Computed values

With BEEF-vdW, we obtain for B₂Ir₂LaN (space group I4/mmm, tetragonal) a density of states N(E) averaged over approximately EF ± 0.4 eV of 0.192 states/eV per atom. Calculations on the (0001) surface of Au2Sb (space group P63/mmc) (17.1 Å film) with WC (remark: doubtful: it includes the strain energy of another functional's geometry) yield a surface energy of 1.25 J m-2. With HSE06, we obtain for Ag₄S₄SeTe (space group Cm, monoclinic) a computed band gap Eg of 0.00 eV. Calculations on Ir₃NiSi₂ (space group P4̄m2, tetragonal) with r2SCAN+SOC yield a density of states N(E) averaged over approximately EF ± 0.4 eV of 0.583 states/eV per atom. With LDA, we obtain for Br₆CsMn₂Rb (space group P6̄m2, hexagonal) (remark: not the ground state) an electron effective mass m* of 1.42 m_0. Calculations on S₇Ta₂TeW₂ (space group P1, triclinic) with r2SCAN+D3(BJ) yield a density of states N(E) averaged over approximately EF ± 0.4 eV of 0.427 states/eV per atom. Calculations on the (100) surface of GaAlN2 (space group Pna21) (8.2 Å film) with HSE06 yield a computed smallest direct gap of 3.448 eV. With PBEsol, we obtain for the (11-20) surface of LaAuSi (space group P-6m2) (8.6 Å film) a surface energy of 1.36 J m-2. With r2SCAN+rVV10, we obtain for Y_{Sr} in orthorhombic perovskite strontium hafnate (space group Pnma, orthorhombic) (1/8 substitution) an energy of substitution of 1.47 eV. With PBEsol, we obtain for Sb_{Si} in EuKS₄Si (space group P2₁/m, monoclinic) (1/4 substitution) a density of states N(E) averaged over approximately EF ± 0.4 eV of 1.157 states/eV per atom, a spin polarization around the Fermi energy of 91.19 %, a total spin magnetic moment of the cell of 25.01 Bohr magnetons and a maximum site-projected spin moment of 6.463 Bohr magnetons. Calculations on the (1 1 0) face of Co₂MgNb (space group P4/mmm, tetragonal) (4.3 Å thin film) with HSE06 yield a computed band gap Eg of 0.00 eV. With r2SCAN+SOC, we obtain for Va_{Ge}⁰ in GeIn₄La₃ (space group I4/mcm, tetragonal) (periodic cell with 32 atoms) a density of states N(E) averaged over approximately EF ± 0.4 eV of 0.586 states/eV per atom. Calculations on the (1 1 0) face of AlFe₅V₄ (space group P4/mmm, tetragonal) (8.0 Å thin film) with PBEsol yield a surface energy of 2.65 J m-2. With HSE12s, we obtain for the (1 0 0) face of NiTa₂O₆ (nickel tantalate) (space group P4₂/mnm, tetragonal) (9.5 Å thin film) (remark: doubtful: the k-points may have missed a band edge, or a crossing of bands) an IP of 9.32 eV. Calculations on In₂Ta₅Ti (space group I4/mmm, tetragonal) with optB88-vdW yield a density of states N(E) averaged over approximately EF ± 0.4 eV of 0.765 states/eV per atom. Calculations on the (1 0 0) face of Hf₃Si (space group I4/mmm, tetragonal) (4.1 Å thin film) with PBEsol yield a workfunction of 3.84 eV.